* CuAl3PN5 [P-421m], (110) surface: r2SCAN+rVV10 surface energy 2.6 J/m2
* scandium telluride (ScTe4) [P4/mcc]: r2SCAN+rVV10 energy of formation -0.7 eV/atom
* Ba2HfTaO6 [Fm-3m], neutral O vacancy: DFT (r2SCAN) change of the net moment by a vacancy 0.00 μB
* Be2Hg16GdLiSe20 [P-4]: hybrid DFT (HSE06) computed band gap 0.8 eV